Compound; Space group; Functional; Fermi-level density of states g(EF) in the presence of SOC [per eV per atom]
Hg2B2F7; P-1; r2SCAN+rVV10; 0.04